DFT results

Crystal & Case & Method & Remark & Shortest copper-silicon distance [Å] & Shortest copper-nickel distance [Å] & Bader-analysis charge state of the copper solute (negative = electrons gained) [e] & Increase in normal expansion over the pure, solute-free grain boundary [Å] \\
\hline
Cu substituting for Si at the (111) twin boundary in MnP-type NiSi & 2.63 solute atoms per nm² & r2SCAN & the solute's site lies off the boundary plane & 2.19 & 2.35 & -0.14 & -0.13 \\